HSE06 on r²SCAN geometries gives an O atom (bonded to 1 In, 1 Ga and 2 Zn; 3.23 Å from the defect) at an O vacancy holding two H (charge +2; as one H on metal and a hydroxyl; the missing O was bonded to 1 In, 1 Ga and 2 Zn; nearest metals Ga at 1.8 Å, Zn at 2.1 Å, In at 2.3 Å, Zn at 2.5 Å and Zn at 3.3 Å) in amorphous InGaZnO4 (cooled at 270 K/ps) (remark: such values missed their lab check; a learned potential made the glass; the sign means little, as η is near 1) a ¹⁷O NMR quadrupolar coupling parameter C_Q of -3.02 MHz.